1. SnO, sheet: LDA ionization potential (IP) 5.70 eV
2. W3MoSe8 (space group P-6m2, #187), +0.5% biaxial strain in the (0001) plane: HSE06@PBE computed lowest direct bandgap 1.877 eV